Calculated properties

When TaCrN₂ (P-6, no. 174) is calculated with SevenNet-0 (machine-learned potential), the Hill shear modulus is 38.98 GPa, the modulus of elasticity (Hill average) is 109.2 GPa, the second-order elastic constant C11 is 250.8 GPa, the second-order elastic constant C12 is 193.5 GPa, the second-order elastic constant C13 is 95.42 GPa and the second-order elastic constant C33 is 387.6 GPa.
We ran DFT (PBE) on the (001) facet of TaW₆ (C2/m, no. 12) (7.0 Å thick) (remark: doubtful: it includes the strain energy of another functional's geometry) and found that its surface formation energy is 3.99 J m-2.